Q: What does PET-OMat-S (machine-learned potential) give for B2 platinum manganese (remark: not the ground state)?
A: The C11 is 128.2 GPa, the C12 is 159.6 GPa and the C44 is 96.39 GPa.

Task: estimate the PET-OMAD-S (machine-learned potential) result for In2LiGe in F-43m.
Answer: C11 31.87 GPa, C12 49.67 GPa and C44 2.79 GPa